Simulation summary

Si(100)-(2×1), with one OH and one H on each dimer, and every OH on the same side of the row, recoil ejection of Si(OH) from the surface, kick along the outward normal to the group Si(OH) as a whole, which has 3 Si-Si bonds to the surface and whose Si lies 2.04 Å below the highest atom, 1.18 nm² cell at 0 K, one trajectory after a recoil of 8.674 eV by r²SCAN molecular dynamics -> upward displacement of the Si(OH) after 101.46 fs 3.52 Å, upward displacement of the Si(OH) after 127.64 fs 4.01 Å
β-Si3N4(0001) with surface densities of 6.0 nm⁻² for OH and 6.0 nm⁻² for NH, recoil ejection of Si(OH) from the surface, kick along the outward normal to the group Si(OH) as a whole, which has 3 Si-N bonds to the surface and whose Si lies 1.31 Å below the highest atom, 1.50 nm² cell at 0 K, one trajectory after a recoil of 22.09 eV by r²SCAN molecular dynamics -> upward displacement of the Si(OH) after 59.42 fs 3.53 Å, upward displacement of the Si(OH) after 72.65 fs 4.02 Å, upward displacement of the Si(OH) after 87.98 fs 4.54 Å